DFT results

tantalum diffusion along the (10-11)[1-210] symmetric tilt grain boundary in hexagonal close-packed ruthenium; DFT-PBEsol (remark: the same calculation in r2SCAN missed its lab check); energy of the substitutional Ta above the most stable state of Ta there 0.00 eV; energy of the pair of substitutional Ta and a vacancy on Ru sites above the most stable state of Ta there 2.10 eV
dissociation of adsorbed CHNH2 into adsorbed CHNH and H on the Hf/N-terminated HfN(100) surface; harmonic transition-state theory on RPBE//rev-vdW-DF2; log10 of the forward rate constant in s⁻¹ (200 °C) 9.5; log10 of the forward rate constant in s⁻¹ (300 °C) 10.2; log10 of the forward rate constant in s⁻¹ (400 °C) 10.6
pristine Cu(111), F atom (in F3Ge; bonded to Ge, and to Cu of the surface; one of 2 alike) of reacted GeF4 (split into F3Ge (on Cu) and F (on Cu)), coverage 1.14 per nm²; r2SCAN ΔSCF on r2SCAN+rVV10 geometries (remark: its lab check passed, but had no case like this; other products may be lower); core-level F 1s binding energy (from the Fermi level, calibrated to one measured line) 684.11 eV
Co (Fm-3m), interstitial F, ferromagnetic, most stable site, F next to 4 Co, F taken from HF with release of H2; RPBE (remark: not checked against measurements); solution energy (without zero-point energy) 4.08 eV; solution energy (with zero-point energy) 4.05 eV